Calculated properties

formula  space group  case  method  remark  result
ordered CuGa₀.₂₅Al₀.₇₅  P4/mmm, tetragonal  -  AM05  -  DOS within ~0.2 eV of E_F 0.270 states/eV per atom
Sc₃AgGa₂  P4/mmm, tetragonal  -  r²SCAN  -  DOS within ~0.2 eV of E_F 0.681 states/eV per atom
Nb₂PtAl₃  Cmmm, orthorhombic  (001) in-plane biaxial strain of +2%  r²SCAN  -  DOS within ~0.2 eV of E_F 0.399 states/eV per atom; elastic strain energy 8.338 meV per atom; mean in-plane normal stress in the tension-positive convention 3.661 GPa
AgSbSn₂  P4/mmm, tetragonal  -  r2SCAN+rVV10+SOC  -  DOS within ~0.2 eV of E_F 0.522 states/eV per atom; mean magnitude of the group velocity on the Fermi surface 9.207 10⁵ m/s
Pd2Cu2Sn  I4mm  -  HSE06  -  DOS within ~0.2 eV of E_F 0.269 states/eV per atom
Sc₃Sb₂Se  P-3m1, trigonal  in the unit cell of Y₃Sb₂Se  TM  -  DOS within ~0.2 eV of E_F 0.459 states/eV per atom
Ti₃Ga  Cmcm, orthorhombic  in the unit cell of Ti₃Si  r2SCAN+rVV10  doubtful: the average over energy may be far from the value at the Fermi level itself, and can even change the other way  DOS within ~0.2 eV of E_F 0.763 states/eV per atom
BaPdZn₃  I4mm, tetragonal  -  HSE06  -  DOS within ~0.2 eV of E_F 0.436 states/eV per atom